Task: estimate the SCAN+rVV10 result for TeSe₃O₈ [Pm] (remark: doubtful: the cell and its end members may not have kept one structure).
Answer: energy of mixing from SeO2 and TeO2 in the Pmc21 structure 0.668 meV/atom